SevenNet-l3i5+D3(BJ) (machine-learned potential) predicts that Sc4YN5 [C2/m] has a bulk modulus of 193 GPa.

r²SCAN gives SrAl2PbO6 [P4/mmm] a volume of 10.7 Å³ per atom.

GGA-PBEsol gives Rb2PbCdCl6 [P4/mmm] (at 1.5 GPa) a lattice constant a of 5.366 Å, a lattice constant c of 10.49 Å, a density of 3.866 g/cm³, a mean distance to the nearest neighbour of 2.801 Å, a shortest distance from Cl to its first shell of neighbours of 2.470 Å and a longest distance from Cl to its first shell of neighbours of 2.683 Å.

rev-vdW-DF2 gives LuZn3PAs2 [P-6m2] (+0.5% uniaxial strain along [0001]) an electron effective mass of 0.07 electron masses.